When a niobium dopant on a molybdenum site (site 2 of 2) in Mo1 N1 (space group P63/mmc) (site fraction 1/16) is calculated with PET-OMAD-S (machine-learned potential), the substitution energy E_sub is -1.4 eV. We ran LDA on an aluminum dopant on a silicon site (site 2 of 4) in ordered Si0.5Ge0.5 (space group Cm) (site fraction 1/16) (remark: doubtful: it includes the strain energy of another functional's geometry) and found that its substitution energy E_sub is 0.6 eV. We ran LDA on Al substituting for Si in NiSi (space group Pmmn) (1 in 16) (remark: doubtful: it includes the strain energy of another functional's geometry) and found that its substitution energy E_sub is -0.4 eV. We ran PBEsol on Ga substituting for Si in KAlSiO4 (space group P31c) (1 in 6) and found that its substitution energy E_sub is 6.0 eV. When Sb substituting for Ge in GeCS4 (space group I-4) (1 in 5) is calculated with WC (remark: doubtful: it includes the strain energy of another functional's geometry), the substitution energy E_sub is 1.5 eV. We ran MACE-MPA-0 (machine-learned potential) on an arsenic dopant on a silicon site (14-fold site) in Si4 Ta1 Ti1 (space group F222) (site fraction 1/24) and found that its substitution energy E_sub is 0.3 eV. We ran PBE on a lead dopant on a vanadium site in B2 In1 O6 V1 (space group R-3) (site fraction 1/4) and found that its substitution energy E_sub is 3.4 eV. We ran SevenNet-l3i5 (machine-learned potential) on an arsenic dopant on a sulfur site in a sheet of ordered In0.5Ga0.5S0.5Se0.5 (site fraction 1/9) and found that its substitution energy E_sub is 1.0 eV. We ran PBE on a copper dopant on a cobalt site in Co1 Ni1 Si4 (space group Pmmn) (site fraction 1/4) (remark: doubtful: it includes the strain energy of another functional's geometry) and found that its substitution energy E_sub is 2.2 eV. We ran LDA on Co substituting for Pt (next to 5 Al, 3 Cu and 3 Pt) in Pt2CuAl2 (space group P3m1) (1 in 12) (remark: doubtful: it includes the strain energy of another functional's geometry) and found that its substitution energy E_sub is 1.1 eV. We ran optB88-vdW on a substitutional nitrogen atom in C (space group Fmmm) (site fraction 1/64) (remark: doubtful: it includes the strain energy of another functional's geometry) and found that its substitution energy E_sub is 0.3 eV. We ran rSCAN on Li substituting for Mg in Mg (space group Fm-3m) (1 in 27) and found that its substitution energy E_sub is -0.1 eV. We ran PBE+D3(BJ) on an antimony dopant on a sulfur site (next to 3 Mo) in Mo1 S4 Ti1 (space group P-6m2) (site fraction 1/16) and found that its substitution energy E_sub is 2.0 eV. We ran PBEsol on a tin dopant on a phosphorus site in Ca1 Cd2 P2 (space group P-3m1) (site fraction 1/12) and found that its substitution energy E_sub is 1.6 eV. We ran r2SCAN on In substituting for Zn (site 3 of 3) in MgZnO2 (space group C2) (1 in 9) (remark: doubtful: it includes the strain energy of another functional's geometry) and found that its substitution energy E_sub is 1.4 eV. We ran BLYP on Al substituting for Zn (site 1 of 2) in Zn2HfSnO6 (space group R3) (1 in 8) (remark: doubtful: it includes the strain energy of another functional's geometry) and found that its substitution energy E_sub is -2.4 eV. When P substituting for O (site 1 of 3) in Ta2O5 (space group Cmmm) (1 in 20) is calculated with SevenNet-l3i5 (machine-learned potential), the substitution energy E_sub is 6.7 eV. We ran PET-OMat-S (machine-learned potential) on a mercury dopant on an aluminum site in ordered Ga0.5Al0.5Sb (space group Cm) (biaxial ε_∥ = -1.5% on (11-20), doping level 1/8) and found that its substitution energy E_sub is 0.8 eV. When a cadmium dopant on a palladium site (14-fold site) in Pd2 Si4 Ti1 W1 (space group P4/mmm) (site fraction 1/8) is calculated with PBEsol, the substitution energy E_sub is 1.9 eV. We ran PBE+D3(BJ) on S substituting for Cl in AgCl (space group R-3m) (under +2.4% of biaxial strain in the (111) plane, 1 in 16) and found that its substitution energy E_sub is 1.4 eV. When a fluorine dopant on an oxygen site (2-fold site) in Au2 O3 (space group Fdd2) (site fraction 1/18) is calculated with PBEsol (remark: doubtful), the substitution energy E_sub is -0.5 eV. When a sulfur dopant on a selenium site (site 2 of 3) in Bi1 Sb3 Se3 Te3 (space group Cm) (site fraction 1/9) is calculated with PBE+D3(BJ), the substitution energy E_sub is 0.0 eV. We ran PBEsol on K substituting for Ag in LiAgGa2Te4 (space group I-4) (1 in 4) and found that its substitution energy E_sub is -0.5 eV. When an indium dopant on a silicon site (next to 4 Sn) in ordered Si0.5Sn0.25Ge0.25 (space group Pmm2) (site fraction 1/12) is calculated with r2SCAN, the substitution energy E_sub is 0.6 eV.